Computed values

r2SCAN gives TiMo (space group Cmmm) a ħω_p of 4.31 eV, a Fermi velocity vF (rms) of 3.22 ×10⁵ m/s, an electrical resistivity times electron MFP of 9.26 ×10⁻¹⁶ Ω m², a ħω_p,min of 2.85 eV, an ωp,max of 4.91 eV and a ρλ along the most favorable axis of 7.15 ×10⁻¹⁶ Ω m². r2SCAN gives CrRu4Al3 (space group P4/mmm) a ħω_p of 4.63 eV, a Fermi velocity vF (rms) of 4.36 ×10⁵ m/s, an electrical resistivity times electron MFP of 12.1 ×10⁻¹⁶ Ω m², a ħω_p,min of 1.46 eV, an ωp,max of 5.57 eV and a ρλ along the most favorable axis of 8.56 ×10⁻¹⁶ Ω m². r2SCAN gives ZrAuZnGa (space group Pmmm) a ħω_p of 5.20 eV, a Fermi velocity vF (rms) of 6.41 ×10⁵ m/s, an electrical resistivity times electron MFP of 12.3 ×10⁻¹⁶ Ω m², a ħω_p,min of 4.97 eV, an ωp,max of 5.45 eV and a ρλ along the most favorable axis of 11.3 ×10⁻¹⁶ Ω m². r2SCAN predicts that RuP (space group Pnma) has a ħω_p of 1.97 eV, a Fermi velocity vF (rms) of 3.20 ×10⁵ m/s, an electrical resistivity times electron MFP of 47.8 ×10⁻¹⁶ Ω m², a ħω_p,min of 1.55 eV, an ωp,max of 2.35 eV and a ρλ along the most favorable axis of 38.6 ×10⁻¹⁶ Ω m². r2SCAN predicts that SrCa2Ag4 (space group Immm) has a ħω_p of 4.30 eV, a Fermi velocity vF (rms) of 6.59 ×10⁵ m/s, an electrical resistivity times electron MFP of 19.0 ×10⁻¹⁶ Ω m², a ħω_p,min of 3.56 eV, an ωp,max of 4.87 eV and a ρλ along the most favorable axis of 15.1 ×10⁻¹⁶ Ω m². r2SCAN gives TiTaCu2Si4 (space group P4mm) a ħω_p of 3.04 eV, a Fermi velocity vF (rms) of 5.40 ×10⁵ m/s, an electrical resistivity times electron MFP of 29.7 ×10⁻¹⁶ Ω m², a ħω_p,min of 1.55 eV, an ωp,max of 3.56 eV and a ρλ along the most favorable axis of 21.9 ×10⁻¹⁶ Ω m². r2SCAN predicts that Ca3Ag(CO3)4 (space group C2) has a ħω_p of 0.51 eV, a Fermi velocity vF (rms) of 0.91 ×10⁵ m/s, an electrical resistivity times electron MFP of 190 ×10⁻¹⁶ Ω m², a ħω_p,min of 0.40 eV, an ωp,max of 0.59 eV and a ρλ along the most favorable axis of 145 ×10⁻¹⁶ Ω m². r2SCAN predicts that MgPtSn2 (space group Cmcm) has a ħω_p of 4.59 eV, a Fermi velocity vF (rms) of 7.52 ×10⁵ m/s, an electrical resistivity times electron MFP of 19.0 ×10⁻¹⁶ Ω m², a ħω_p,min of 4.34 eV, an ωp,max of 5.04 eV and a ρλ along the most favorable axis of 16.3 ×10⁻¹⁶ Ω m². r2SCAN predicts that SrMgPd2Ga (space group I-4m2) has a ħω_p of 5.28 eV, a Fermi velocity vF (rms) of 7.31 ×10⁵ m/s, an electrical resistivity times electron MFP of 13.9 ×10⁻¹⁶ Ω m², a ħω_p,min of 4.53 eV, an ωp,max of 5.62 eV and a ρλ along the most favorable axis of 12.1 ×10⁻¹⁶ Ω m². r2SCAN predicts that Ni15Zn4Sn (space group P4/mmm) has a ħω_p of 3.94 eV, a Fermi velocity vF (rms) of 3.23 ×10⁵ m/s, an electrical resistivity times electron MFP of 12.2 ×10⁻¹⁶ Ω m², a ħω_p,min of 3.27 eV, an ωp,max of 4.23 eV and a ρλ along the most favorable axis of 10.4 ×10⁻¹⁶ Ω m². r2SCAN predicts that Ce3NiSiS7 (space group P63) has a ħω_p of 0.74 eV, a Fermi velocity vF (rms) of 0.98 ×10⁵ m/s, an electrical resistivity times electron MFP of 125 ×10⁻¹⁶ Ω m², a ħω_p,min of 0.20 eV, an ωp,max of 1.25 eV and a ρλ along the most favorable axis of 48.4 ×10⁻¹⁶ Ω m². r2SCAN gives Ti2VMn5B2 (space group P4/mbm) a ħω_p of 2.69 eV, a Fermi velocity vF (rms) of 2.70 ×10⁵ m/s, an electrical resistivity times electron MFP of 20.1 ×10⁻¹⁶ Ω m², a ħω_p,min of 1.71 eV, an ωp,max of 3.98 eV and a ρλ along the most favorable axis of 10.1 ×10⁻¹⁶ Ω m². r2SCAN predicts that V2FePt2 (space group C2/m) has a ħω_p of 3.71 eV, a Fermi velocity vF (rms) of 2.89 ×10⁵ m/s, an electrical resistivity times electron MFP of 11.6 ×10⁻¹⁶ Ω m², a ħω_p,min of 3.43 eV, an ωp,max of 4.05 eV and a ρλ along the most favorable axis of 10.0 ×10⁻¹⁶ Ω m². r2SCAN gives Mn2VGa (space group P4/mmm) a ħω_p of 3.75 eV, a Fermi velocity vF (rms) of 4.94 ×10⁵ m/s, an electrical resistivity times electron MFP of 19.2 ×10⁻¹⁶ Ω m², a ħω_p,min of 3.51 eV, an ωp,max of 4.19 eV and a ρλ along the most favorable axis of 15.5 ×10⁻¹⁶ Ω m². r2SCAN gives Sc5IrZn4 (space group P4/mmm) a ħω_p of 4.28 eV, a Fermi velocity vF (rms) of 4.24 ×10⁵ m/s, an electrical resistivity times electron MFP of 12.3 ×10⁻¹⁶ Ω m², a ħω_p,min of 3.99 eV, an ωp,max of 4.41 eV and a ρλ along the most favorable axis of 11.6 ×10⁻¹⁶ Ω m². r2SCAN gives Mg4In3 (space group Immm) a ħω_p of 8.03 eV, a Fermi velocity vF (rms) of 12.4 ×10⁵ m/s, an electrical resistivity times electron MFP of 10.0 ×10⁻¹⁶ Ω m², a ħω_p,min of 7.49 eV, an ωp,max of 8.53 eV and a ρλ along the most favorable axis of 9.38 ×10⁻¹⁶ Ω m². r2SCAN+U gives Mn3Fe(PO4)6 (space group R3) a ħω_p of 0.51 eV, a Fermi velocity vF (rms) of 0.52 ×10⁵ m/s, an electrical resistivity times electron MFP of 107 ×10⁻¹⁶ Ω m², a ħω_p,min of 0.44 eV, an ωp,max of 0.63 eV and a ρλ along the most favorable axis of 74.8 ×10⁻¹⁶ Ω m². r2SCAN predicts that Sc2MnAl (space group P4/mmm) has a ħω_p of 3.87 eV, a Fermi velocity vF (rms) of 3.93 ×10⁵ m/s, an electrical resistivity times electron MFP of 14.3 ×10⁻¹⁶ Ω m², a ħω_p,min of 3.24 eV, an ωp,max of 4.15 eV and a ρλ along the most favorable axis of 12.2 ×10⁻¹⁶ Ω m². r2SCAN predicts that Sc3Ta2WC6 (space group C2/m) has a ħω_p of 4.34 eV, a Fermi velocity vF (rms) of 6.66 ×10⁵ m/s, an electrical resistivity times electron MFP of 17.7 ×10⁻¹⁶ Ω m², a ħω_p,min of 4.16 eV, an ωp,max of 4.50 eV and a ρλ along the most favorable axis of 16.4 ×10⁻¹⁶ Ω m². r2SCAN predicts that La2Au4ZnAl3 (space group P-4m2) has a ħω_p of 4.16 eV, a Fermi velocity vF (rms) of 4.75 ×10⁵ m/s, an electrical resistivity times electron MFP of 14.6 ×10⁻¹⁶ Ω m², a ħω_p,min of 2.47 eV, an ωp,max of 4.79 eV and a ρλ along the most favorable axis of 11.2 ×10⁻¹⁶ Ω m². r2SCAN predicts that Pd2Zn (space group P2/m) has a ħω_p of 5.40 eV, a Fermi velocity vF (rms) of 6.75 ×10⁵ m/s, an electrical resistivity times electron MFP of 12.0 ×10⁻¹⁶ Ω m², a ħω_p,min of 4.54 eV, an ωp,max of 6.16 eV and a ρλ along the most favorable axis of 8.66 ×10⁻¹⁶ Ω m². r2SCAN+rVV10 predicts that SrAt3 (space group P21/m) has a ħω_p of 3.76 eV, a Fermi velocity vF (rms) of 14.4 ×10⁵ m/s, an electrical resistivity times electron MFP of 50.0 ×10⁻¹⁶ Ω m², a ħω_p,min of 0.09 eV, an ωp,max of 6.51 eV and a ρλ along the most favorable axis of 16.7 ×10⁻¹⁶ Ω m². r2SCAN+rVV10 gives Rb3ScTh2Te6 (space group C2/m) a ħω_p of 2.20 eV, a Fermi velocity vF (rms) of 3.41 ×10⁵ m/s, an electrical resistivity times electron MFP of 35.7 ×10⁻¹⁶ Ω m², a ħω_p,min of 1.08 eV, an ωp,max of 2.59 eV and a ρλ along the most favorable axis of 25.8 ×10⁻¹⁶ Ω m². r2SCAN+U+rVV10 predicts that Cs3CrCl7 (space group P21/c) has a ħω_p of 0.28 eV, a Fermi velocity vF (rms) of 0.49 ×10⁵ m/s, an electrical resistivity times electron MFP of 346 ×10⁻¹⁶ Ω m², a ħω_p,min of 0.21 eV, an ωp,max of 0.35 eV and a ρλ along the most favorable axis of 239 ×10⁻¹⁶ Ω m².